{"compound": "tetragonal Ni9V2Ge", "space_group": "P4/mmm, tetragonal", "system": "neutral v_Ge defect, 48-atom cell", "method": "r2SCAN+rVV10", "N(E) within ~0.4 eV of EF [states/eV per atom]": 0.869, "spin polarisation of the electronic states near the Fermi level [%]": 27.58, "net spin magnetic moment per cell [μB]": 3.222, "largest atomic spin magnetic moment [μB]": 0.454}
{"compound": "tetragonal AlAu14Mg", "space_group": "P4/mmm, tetragonal", "system": "neutral V_Au defect (site 3 of 5), 32-atom cell", "method": "HSE06", "N(E) within ~0.4 eV of EF [states/eV per atom]": 0.258}